Computed values

Formula; Space group; System; Method; Remark; Result
Sr2Sc2CuAgTe6; Amm2; -; SCAN+rVV10; -; computed band gap 0.58 eV
tetragonal Al₂CoTi; P4/mmm; neutral cobalt vacancy, supercell of 32 atoms; DFT-LDA; -; density of states within about 0.4 eV of the Fermi level 0.747 states/eV per atom
tetragonal In₅RuLa; P4/mmm; neutral indium vacancy (12-fold site), supercell of 28 atoms; DFT (PBEsol); -; density of states within about 0.4 eV of the Fermi level 0.580 states/eV per atom
tetragonal Au₂Pd₅Sb; I4/mmm; (100)-oriented surface, d_slab = 10.2 Å; PET-OMat-S (machine-learned potential); -; surface energy 1.15 J/m2
CoNi2Pt2Pd; I-4m2; -; HSE06 hybrid DFT; doubtful: it includes the strain energy of another functional's geometry; energy of formation -0.27 eV/atom
monoclinic InCsBr₂; C2/c; (001)-oriented surface, d_slab = 6.7 Å; sX-LDA; -; computed smallest direct gap 2.662 eV
Ta5Mo2; R-3m; (0001) surface, 6.5 Å film; r2SCAN meta-GGA; -; density of states within about 0.2 eV of the Fermi level 1.484 states/eV per atom
monoclinic AuAsO₃; C2/m; selenium-for-oxygen substitution (2-fold site), substituted fraction x = 1/24; TM; -; computed gap between filled and empty levels 0.000 eV
BaSr3Zn2; P4mm; (110) surface, 8.3 Å film; vdW-DF; -; computed band gap 0.00 eV
rhombohedral CuAuBa₂; R3m; -; mBEEF; -; computed band gap 0.00 eV
tetragonal Al₂Ir₃Mo; P4/mmm; -; r2SCAN meta-GGA; -; energy of formation -0.78 eV/atom
hexagonal Ni₂BaGe; P6₃/mmc; (101̄0)-oriented surface, d_slab = 10.7 Å; BEEF-vdW; doubtful; density of states within about 0.2 eV of the Fermi level 0.760 states/eV per atom
trigonal Ni₅Co₃Ru₂; P3m1; -; DFT (PBEsol); -; "lattice constant a 2.537 Å; lattice constant c 20.05 Å"
orthorhombic AgAuK₂O₄; Amm2; neutral oxygen vacancy (site 1 of 2), 32-atom supercell, referenced to the pure elements; DFT (PBEsol); -; defect formation energy 1.79 eV
AuZn; P213; -; HSE06 hybrid DFT; -; density of states within about 0.4 eV of the Fermi level 0.212 states/eV per atom
hexagonal SnPd₆Te₂; P6̄2m; (101̄0)-oriented surface, d_slab = 6.4 Å; DFT-LDA; -; work function 4.72 eV
cubic InAgAuCa; F4̄3m; (110)-oriented surface, d_slab = 4.9 Å; r²SCAN+rVV10; doubtful: it includes the strain energy of another functional's geometry; surface energy 0.82 J/m2
In5N2AsSb2; Cm; -; HSE06 hybrid DFT; -; computed band gap 0.00 eV
monoclinic ferric arsenate; -; nickel-for-iron substitution, substituted fraction x = 1/8; DFT (PBEsol); not the ground state; largest spin moment on one atom 3.789 μB
orthorhombic SnPbS₂; Pmmn; (100)-oriented surface, d_slab = 4.1 Å; DFT (PBEsol); -; "mean distance to the nearest neighbour 2.624 Å; distance between the film's outermost nuclei 2.080 Å; shortest distance between two atoms 2.592 Å"
matlockite-type BaFCl; P4/nmm; (100) surface, 8.7 Å film; DFT (PBEsol); -; electron affinity 1.15 eV
tetragonal HfCuP₂; P4/nmm; (101)-oriented surface, d_slab = 9.9 Å; DFT (PBEsol); -; computed band gap 0.00 eV
orthorhombic lanthanum titanium trioxide; Pnma; -; r²SCAN+D3(BJ)-ATM; -; density of states within about 0.4 eV of the Fermi level 0.478 states/eV per atom
tetragonal AuSrP; I4₁md; (100)-oriented surface, d_slab = 6.4 Å; r²SCAN+D3(BJ); -; surface energy 1.19 J/m2